Se₅Th₂ (Pbcn), based on the r2SCAN crystal structure; HSE; computed band gap 1.36 eV
iron monoaluminide (Pm-3m); vdW-DF-cx; bulk modulus 187 GPa; vs expt.: bulk modulus 138 GPa (298 K, isothermal)